| Compound | Space group | Case | Method | Remark | Result |
|---|---|---|---|---|---|
| TiGaO3 | R3c | - | GGA-PBE | doubtful: it includes the strain energy of another functional's geometry | formation energy per atom -2.2 eV/atom |
| Sc3InN4 | C2/m | (010) surface, 6.5 Å film | PET-OMat-S+D3(BJ) (machine-learned potential) | - | surface energy 2.7 J/m2 |
| In₃GaTe₄ | Pm, No. 6 | two-dimensional crystal, 2 layers | DFT-LDA | doubtful | EA 4.3 eV |
| Hf₃TaW₂N₆ | P6̄, No. 174 | - | SevenNet-0 (machine-learned potential) | - | elastic stiffness constant C44 54.12 GPa; largest normal-mode wavenumber at the simulation cell's Brillouin-zone center 624.3 cm⁻¹; ΔH_mix relative to HfWN₂ (P3) and HfTaN₂ (P3) 18.83 meV/atom; ν (Hill average) 0.384; vL (polycrystal) 4.727 km/s; polycrystalline shear wave velocity 2.051 km/s |
| Se₅S₄ | P1, No. 1 | - | rev-vdW-DF2 | - | calculated Eg 1.0 eV |
| cobalt | - | film with its surfaces parallel to the (0001) planes, about 12 Å thick | GGA-PBE | - | electronic DOS in a window of about ±0.2 eV centered on the Fermi energy 0.822 states/eV per atom; near-EF spin polarization -63.65 %; maximum local spin moment 1.703 Bohr magnetons |
| In₂AlN₂As | Pm, No. 6 | point defect Cd(Al) (site 1 of 2), 1 in 4 | GGA-PBE | - | electronic DOS in a window of about ±0.4 eV centered on the Fermi energy 0.083 states/eV per atom |
| YSc₂N₃ | Cmcm, No. 63 | (001) face, 7.0 Å film | r2SCAN+D3(BJ)-ATM | - | surface energy 1.4 J/m2 |
| Li2Mg | Cmcm | neutral Mg vacancy, 36-atom cell | PBE+D3(BJ) | - | electronic DOS in a window of about ±0.4 eV centered on the Fermi energy 0.490 states/eV per atom |
| Zr3Ti2Si3 | P63/mcm | W substituting for Zr, 1 in 12 | BLYP | doubtful: it includes the strain energy of another functional's geometry | ΔE_sub 1.5 eV |
| B4N2AsP | Pm | - | GGA-PBEsol | - | ΔH_mix relative to B₂NP (R3m) and B₂NAs (R3m) 7.427 meV/atom |
| HfTi₃Si₈ | Amm2, No. 38 | point defect Va(Si)⁰ (next to 2 Hf, 4 Si and 2 Ti), 36-atom cell, from the pure elements | r²SCAN | - | energy of formation 1.3 eV |